Si–N bond cleavage in the silicon nitride cluster model SiH(OH)₂-NHSiH₃ by HF with H₃PO₄ in aqueous solution, associative route in 1 M pre-associated etchant with 3 extra explicit solvent waters by ωB97M-V/SMD//B3LYP-D4 (remark: this method missed its lab check) => electronic energy of the pre-reaction complex with respect to the separated reactants -45.4 kJ/mol, electronic energy of the first transition state (Si–F bond formation with 2 hydrogen transfers) with respect to the isolated reactants -34.2 kJ/mol, electronic energy of the adduct intermediate relative to the separated reactants -94.6 kJ/mol, electronic energy ΔE of the product complex referenced to the free reactants -123.4 kJ/mol
the aqueous cleavage of the Zr-O bond of Zr(OH)2F-OZr(OH)3 (a cluster model of ZrO2) by HF with H3O⁺, 3 further explicit waters, etchant at 1 mol/L, its parts already together, a path on which the metal first binds the new group by ωB97M-V/SMD//B3LYP-D4 (remark: this method missed its lab check; includes the metal's uptake of water; the metal may hold too few waters; forms with a further bridge, which can be much lower, were left out) => electronic energy of the pre-reaction complex with respect to the separated reactants -220.4 kJ/mol, ΔE_elec of transition state TS2 (2-fold H transfer) vs. separated reactants -215.2 kJ/mol, electronic energy of the third saddle point (Zr-O breaking) relative to the separated-reactant limit -208.0 kJ/mol
the aqueous oxidation of the Ge-Ge bond of GeH2(OH)-GeH3 (a cluster model of germanium) by H2O2 with HCl, 3 further explicit waters, etchant at 1 mol/L, its parts already together, multistep oxidation by ωB97M-V/SMD//B3LYP-D4 (remark: this method missed its lab check) => electronic energy of the pre-reaction complex with respect to the separated reactants -41.0 kJ/mol, relative electronic energy of the first intermediate (adduct, separated reactants = 0) -39.9 kJ/mol, second-step (H transfer) transition-state electronic energy relative to the reactants at infinite separation -25.7 kJ/mol, electronic energy of the adduct intermediate IM2 with respect to the separated reactants -27.5 kJ/mol, electronic energy ΔE of the product complex referenced to the free reactants -432.6 kJ/mol
SiH(SiH₃)(OH)-H + HF (Si-H cleavage in water, Si cluster model), 3 additional explicit H₂O, etchant at 1 mol L⁻¹, associative reaction path by ωB97M-V/SMD//B3LYP-D4 (remark: this method missed its lab check) => electronic energy of the pre-reaction complex with respect to the separated reactants -28.8 kJ/mol, electronic energy of the first transition state (Si–F bond formation with 2 hydrogen transfers) with respect to the isolated reactants -0.3 kJ/mol, electronic energy of the adduct intermediate relative to the separated reactants 0.8 kJ/mol, electronic energy of TS2 (Si–H bond cleavage and H transfer) relative to separated reactants 20.9 kJ/mol, electronic energy ΔE of the product complex referenced to the free reactants -104.2 kJ/mol
aqueous Si–Si bond cleavage in Si(SiH₃)₃-SiH₃ (a cluster model of silicon) by H2O with the assistance of NH₃, 3 additional explicit H₂O, etchant at 1 mol L⁻¹, associative reaction path by ωB97M-V/SMD//B3LYP-D4 (remark: this method missed its lab check) => electronic energy of the pre-reaction complex with respect to the separated reactants -26.4 kJ/mol, E_el(TS1) − E_el(separated reactants) for Si–O bond formation with H transfer 20.9 kJ/mol, relative electronic energy of the first intermediate (adduct, separated reactants = 0) 13.4 kJ/mol, TS2 electronic energy referenced to the free reactants (Si-Si bond-breaking step) 50.4 kJ/mol, E_elec rel. to isolated reactants (2nd intermediate, bond broken, new group on centre) 41.1 kJ/mol, electronic energy of TS3 (H transfer) relative to the separated reactants 47.3 kJ/mol
the aqueous cleavage of the Si-Si bond of SiH(OH)-SiH2 in the ring SiH(OH)(SiH2)5 (a cluster model of amorphous silicon) by HF2⁻, 3 further explicit waters, etchant at 1 mol/L, associative path by ωB97M-V/SMD//B3LYP-D4 (remark: this method missed its lab check) => electronic energy of the pre-reaction complex with respect to the separated reactants -40.2 kJ/mol, electronic energy of the first transition state (Si–F bond formation with 2 hydrogen transfers) with respect to the isolated reactants -9.5 kJ/mol, relative electronic energy of the first intermediate (adduct, separated reactants = 0) -28.7 kJ/mol, TS2 electronic energy referenced to the free reactants (Si-Si bond-breaking step) -9.3 kJ/mol, E_elec rel. to isolated reactants (2nd intermediate, bond broken, new group on centre) -15.2 kJ/mol, ΔE(TS3) vs. separated reactants (3 H transfers) 2.1 kJ/mol
Si–Cl bond scission by HF₂⁻(aq) in the Si(SiH₃)₃–Cl cluster representing a halogen-etched Si surface, +1 explicit H2O, [etchant] = 1 M, associative route by ωB97M-V/SMD//B3LYP-D4 (remark: this method missed its lab check; with so few waters the separated reactants lie too high, so the etchant seems too reactive) => electronic energy of the pre-reaction complex with respect to the separated reactants -37.9 kJ/mol, electronic energy of the first transition state (Si-F bond formation) relative to the separated reactants -42.2 kJ/mol, electronic energy of the adduct intermediate relative to the separated reactants -78.0 kJ/mol, electronic energy ΔE of the product complex referenced to the free reactants -85.3 kJ/mol
reaction in which OH⁻ cleaves the Sn–N bond of Sn(OH)₃-NHSn(OH)₃, a model fragment of an oxidised tin nitride surface, in an aqueous medium, with 3 extra water molecules treated explicitly, 1 mol L⁻¹ etchant, via hydrolysis by ωB97M-V/SMD//B3LYP-D4 (remark: this method missed its lab check; includes the metal's uptake of water; the metal may hold too few waters; forms with a further bridge, which can be much lower, were left out) => electronic energy of the pre-reaction complex with respect to the separated reactants -253.6 kJ/mol, electronic energy change from isolated reactants to the transition state for tin–nitrogen bond cleavage -189.2 kJ/mol
H₃O⁺-mediated Si–N bond hydrolysis in Si(OH)₃–N(CH₃)SiH₃ (SiCN cluster model) in aqueous solution, 3 additional explicit H₂O, etchant at 1 mol L⁻¹, associative reaction path by ωB97M-V/SMD//B3LYP-D4 (remark: this method missed its lab check) => electronic energy of the pre-reaction complex with respect to the separated reactants -60.9 kJ/mol, electronic energy of the first transition state (Si-O bond formation) relative to the separated reactants -54.2 kJ/mol, electronic energy of the adduct intermediate relative to the separated reactants -69.0 kJ/mol, electronic energy ΔE_el of the second TS (H transfer with rupture of the Si–N bond) referenced to the infinitely separated reactants -33.2 kJ/mol, electronic energy ΔE of the product complex referenced to the free reactants -116.9 kJ/mol
H₃O⁺-mediated Ge–O bond hydrolysis in Ge(OGeH₃)(OH)₂–OGeH₃ (GeO₂ cluster model) in aqueous solution, 3 additional explicit H₂O, etchant at 1 mol L⁻¹, associative reaction path by ωB97M-V/SMD//B3LYP-D4 (remark: this method missed its lab check; probably too high, as the hydronium must stay beside the bond) => electronic energy of the pre-reaction complex with respect to the separated reactants -52.5 kJ/mol, E_el(TS1) − E_el(separated reactants) for Ge–O bond formation with H transfer -27.5 kJ/mol, relative electronic energy of the first intermediate (adduct, separated reactants = 0) -45.5 kJ/mol, second-step (H transfer) transition-state electronic energy relative to the reactants at infinite separation -29.1 kJ/mol, electronic energy of the adduct intermediate IM2 with respect to the separated reactants -35.6 kJ/mol, electronic energy of the third saddle point (Ge-O breaking) relative to the separated-reactant limit -32.2 kJ/mol
oxidation of the Si-C linkage of the cluster Si(OSiH₃)(OH)₂-CH₃, modelling a low-dielectric-constant organosilicate, by aqueous H₂O₂ in the presence of F⁻, 3 additional explicit water molecules, 1 M preassociated etchant, stepwise oxidation by ωB97M-V/SMD//B3LYP-D4 (remark: this method missed its lab check) => electronic energy of the pre-reaction complex with respect to the separated reactants -52.8 kJ/mol, E_el(TS1) − E_el(separated reactants) for Si–O bond formation with H transfer 24.4 kJ/mol, electronic energy of the adduct intermediate relative to the separated reactants 6.5 kJ/mol, electronic energy of the second transition state relative to the separated reactants (C-O forms, Si-C breaks, O-O breaks and 2 H transfers) 113.8 kJ/mol, electronic energy ΔE of the product complex referenced to the free reactants -388.1 kJ/mol
cleavage of the Zr–O bond by HF in water for the Zr(OH)₃-OZr(OH)₃ cluster model of ZrO₂, explicit solvation by 6 further H2O, 1 mol dm⁻³ etchant, mechanism in which the metal first coordinates the new ligand by ωB97M-V/SMD//B3LYP-D4 (remark: this method missed its lab check; includes the metal's uptake of water; the metal may hold too few waters; forms with a further bridge, which can be much lower, were left out) => electronic energy of the pre-reaction complex with respect to the separated reactants -202.3 kJ/mol, electronic energy of the first transition state (Zr-F bond formation) relative to the separated reactants -173.2 kJ/mol, electronic energy of the first intermediate (bond intact, new non-water ligand on the metal) relative to the separated reactants -225.4 kJ/mol, ΔE_elec of transition state TS2 (2-fold H transfer) vs. separated reactants -189.6 kJ/mol, electronic energy ΔE of intermediate 2 measured from the isolated reactants, with the bond retained and a new non-aqua ligand on the metal -227.1 kJ/mol, ΔE(TS3) vs. separated reactants (2 H transfers) -175.8 kJ/mol